Calculated properties

Ag-doped Ir Σ5 (310)[001] symmetric tilt grain boundary (fcc), most stable site, solute coverage of 1 atom per 0.94 nm² by r²SCAN → shortest Ag-Ir distance from the solute 2.75 Å, Q_Bader(Ag solute) 0.26 e, Voronoi volume of the Ag solute 17.7 Å3